Calculated properties

1. AlPdRhMn (I-4m2, tetragonal): r2SCAN + spin-orbit coupling orbital contribution to the Mn magnetic moment with spins oriented along the c axis 0.017 μB, mL(Mn) with spins along the a direction 0.015 μB